DFT results

* TaMoS2Te2 in P3m1, trigonal, under an applied pressure of 2 GPa: rev-vdW-DF2 electronic DOS in a window of about ±0.2 eV centered on the Fermi energy 0.614 states/eV per atom